Computed values

## SrB<sub>2</sub>MnO<sub>6</sub> (No. 148), neutral oxygen-site vacancy (VO), 40-site supercell
DFT-r2SCAN results
computed widest gap near the Fermi level: 1.183 eV
computed gap between filled and empty levels: 1.183 eV

## In6P2As3Sb (C2), Se substituting for P (site 1 of 2), 1 in 6
DFT-HSE06 results
computed widest gap near the Fermi level: 0.310 eV
computed gap between filled and empty levels: 0.000 eV